Computed values

Cu (111), bare, tetrakis(dimethylamido)zirconium adsorbed on a full inhibitor layer of acetic acid (bound by AcOH → C2H3O2* + ½ H2; 6.7 per nm²), 1.48 nm² surface unit cell by transition-state theory on optB88-vdW//r2SCAN+rVV10 (remark: not checked against measurements; with estimated vibrations) -> log10[k_des,mol (s⁻¹)] at 150 °C 11.0, log10[k_des,mol (s⁻¹)] at 250 °C 12.5
β-Si3N4(0001) with 6.0 OH and 6.0 NH per nm², carrying the product of O-H* + MoCl5 → O-MoCl4* + HCl, H2 adsorbed, 1.50 nm² cell by transition-state theory on HSE06-D3(BJ)//r2SCAN+rVV10 (remark: not checked against measurements; the precursor's own reaction is doubtful; the slab has a lower form) -> log10[k_des,mol (s⁻¹)] at 150 °C 12.0, log10[k_des,mol (s⁻¹)] at 250 °C 12.0, log10[k_des,mol (s⁻¹)] at 350 °C 11.9, log10[k_des,mol (s⁻¹)] at 450 °C 11.8
Si(110) at 1 ML H coverage (one H on every top-layer Si), SiCl4 adsorbed, 1.25 nm² surface unit cell by transition-state theory on ωB97M-V//r2SCAN+rVV10 (remark: not checked against measurements) -> log10[k_des,mol (s⁻¹)] at 150 °C 12.5
Ru (0001), bare, H2 adsorbed on a full inhibitor layer of hexafluoroacetylacetone (enol) (bound by Hhfac → C5HO2F6* + ½ H2; 2.5 per nm²), 1.57 nm² surface unit cell by transition-state theory on r2SCAN+rVV10 (remark: this method missed its lab check on layers' densities and losses; the adsorbed molecule has a nearly broken bond) -> log10[k_des,mol (s⁻¹)] at 150 °C 12.7
amorphous Al2O3 surface bearing 7.2 OH groups per nm², MoCl5 adsorbed on a full inhibitor layer of hexanethiol (bound by HexSH + OH* → C6H13S* + H2O; 4.5 per nm²), 1.11 nm² surface unit cell by transition-state theory on r2SCAN+rVV10 (remark: not checked against measurements; one patch of a glass that a learned potential made; the adsorbed precursor has a lower state, perhaps behind a barrier; the slab has a lower form; with estimated vibrations) -> log10[k_des,mol (s⁻¹)] at 250 °C 12.6
amorphous SiO2 surface bearing 4.1 OH groups per nm², (2,4-dimethylpentadienyl)(ethylcyclopentadienyl)ruthenium adsorbed on a full inhibitor layer of (dimethylamino)trimethylsilane (bound by SiMe3(NMe2) + H* → SiC3H9* + C2H7N; 2.8 per nm²), 1.45 nm² surface unit cell by transition-state theory on ωB97M-V//r2SCAN+rVV10 (remark: not checked against measurements; one patch of a glass that a learned potential made; the slab has a lower form; with estimated vibrations) -> log10[k_des,mol (s⁻¹)] at 150 °C 11.4, log10[k_des,mol (s⁻¹)] at 250 °C 12.8
F-covered TiN(111) with all sites of the next N plane occupied by F, H2 adsorbed, 0.93 nm² surface unit cell by transition-state theory on optB88-vdW//r2SCAN+rVV10 (remark: not checked against measurements) -> log10[k_des,mol (s⁻¹)] at 150 °C 11.6, log10[k_des,mol (s⁻¹)] at 250 °C 11.6, log10[k_des,mol (s⁻¹)] at 350 °C 11.5, log10[k_des,mol (s⁻¹)] at 450 °C 11.5
W (110), bare, tetrakis(dimethylamido)hafnium adsorbed on a full inhibitor layer of iodoethane (bound by EtI → C2H4* + I* + ½ H2; 2.7 per nm²), 1.48 nm² surface unit cell by transition-state theory on rev-vdW-DF2//r2SCAN+rVV10 (remark: not checked against measurements; with estimated vibrations) -> log10[k_des,mol (s⁻¹)] at 150 °C 12.4
wurtzite-type CoO(0001) surface with a bridging OH coverage of 5.7 nm⁻² (model of the native oxide of Co), tricarbonyl(trimethylenemethane)ruthenium adsorbed on a full inhibitor layer of acetic acid (bound by AcOH + OH* → C2H3O2* + H2O; 5.7 per nm²), 1.40 nm² surface unit cell by transition-state theory on optB88-vdW//r2SCAN+rVV10 (remark: not checked against measurements; this method nearly closes the oxide's gap; with estimated vibrations) -> log10[k_des,mol (s⁻¹)] at 150 °C 12.2
amorphous HfO2 surface bearing 6.7 OH groups per nm², tetrakis(tert-butoxo)hafnium adsorbed on a full inhibitor layer of ethanol (bound by EtOH + OH* → C2H5O* + H2O; 5.9 per nm²), 1.19 nm² surface unit cell by transition-state theory on rev-vdW-DF2//r2SCAN+rVV10 (remark: not checked against measurements; crowded by its periodic images; one patch of a glass that a learned potential made; with estimated vibrations) -> log10[k_des,mol (s⁻¹)] at 150 °C 11.2
Cu native-oxide surrogate, Cu2O(100) with 5.6 bridging OH per square nanometer, MoCl5 adsorbed on a full inhibitor layer of butylphosphonic acid (bound by BuPO3H2 + OH* → PC4H10O3* + H2O; 5.6 per nm²), 1.43 nm² surface unit cell by transition-state theory on HSE06-D3(BJ)//r2SCAN+rVV10 (remark: not checked against measurements; its electronic state is in doubt; the adsorbed precursor is ionized, so this holds only at about one per cell; with estimated vibrations) -> log10[k_des,mol (s⁻¹)] at 250 °C 12.4
Mo (110), bare, trimethylindium adsorbed on a full inhibitor layer of butanethiol (bound by BuSH → C4H9S* + ½ H2; 5.9 per nm²), less one molecule per cell,, 1.54 nm² surface unit cell by transition-state theory on optB88-vdW//r2SCAN+rVV10 (remark: not checked against measurements; with estimated vibrations) -> log10[k_des,mol (s⁻¹)] at 150 °C 10.7, log10[k_des,mol (s⁻¹)] at 250 °C 11.8, log10[k_des,mol (s⁻¹)] at 350 °C 12.5
amorphous MoO3 with 4.1 OH/nm² (model of the native oxide on Mo), MoO2Cl2 adsorbed on a full inhibitor layer of butylphosphonic acid (bound by BuPO3H2 + OH* → PC4H10O3* + H2O; 3.4 per nm²), less one molecule per cell,, 1.46 nm² surface unit cell by transition-state theory on optB88-vdW//r2SCAN+rVV10 (remark: not checked against measurements; one patch of a glass that a learned potential made; the reference layer relaxed to a lower form; with estimated vibrations) -> log10[k_des,mol (s⁻¹)] at 250 °C 10.7, log10[k_des,mol (s⁻¹)] at 400 °C 12.4